DFT results

Task: estimate the DFT-LDA result for Ti2CrCN2 (P-3m1) (-2.25% biaxial strain in the (11-20) plane).
Answer: DOS near EF (about ±0.2 eV) 0.299 states/eV per atom, electron spin polarization in an energy window around EF -18.66 % and maximum local spin moment 2.260 μB

Q: What does DFT (PBE) give for NiCoSi2 (P21) (+3% [001] uniaxial strain)?
A: The DOS near EF (about ±0.2 eV) is 0.407 states/eV per atom, the strain energy Es is 5.565 meV atom⁻¹ and the uniaxial normal stress (compression negative) is 5.330 GPa.

Q: What does WC give for SnPbNb6 (Pm-3)?
A: The DOS near EF (about ±0.2 eV) is 1.380 states/eV per atom.

Task: estimate the r2SCAN meta-GGA result for TaAlN (P4/nmm).
Answer: DOS near EF (about ±0.2 eV) 0.358 states/eV per atom

Task: estimate the r2SCAN meta-GGA result for Ti5Se4 (I4/m) (under biaxial strain of +1.5% in the (001) plane).
Answer: DOS near EF (about ±0.2 eV) 0.750 states/eV per atom, strain energy Es 4.870 meV atom⁻¹ and average in-plane stress (tensile positive) 2.658 GPa

Task: estimate the DFT (PBE) result for HfNbO4 (R-3m) (-3% biaxial strain in the (0001) plane).
Answer: DOS near EF (about ±0.2 eV) 0.749 states/eV per atom

Task: estimate the r2SCAN meta-GGA result for Tl (P63/mmc).
Answer: DOS near EF (about ±0.2 eV) 0.409 states/eV per atom

Task: estimate the DFT-LDA result for TiZrN2 (P4/mmm).
Answer: DOS near EF (about ±0.2 eV) 0.392 states/eV per atom, mean carrier speed at the Fermi energy 7.706 10⁵ m/s and E − E(C2/m) 23.17 meV atom⁻¹

Q: What does r2SCAN meta-GGA give for NbTaHfC3 (P3m1)?
A: The DOS near EF (about ±0.2 eV) is 0.257 states/eV per atom.

Task: estimate the DFT (PBE) result for Pt2RuNiGe4 (Pm) (at 1.5 GPa).
Answer: DOS near EF (about ±0.2 eV) 0.313 states/eV per atom

Task: estimate the vdW-DF-cx result for Ge2SiC (Cm) ([001] axis strained by +4.5%, remaining dimensions unchanged).
Answer: DOS near EF (about ±0.2 eV) 0.097 states/eV per atom

Q: What does DFT (PBEsol) give for VAlGe2 (R3m) (remark: doubtful)?
A: The DOS near EF (about ±0.2 eV) is 0.672 states/eV per atom.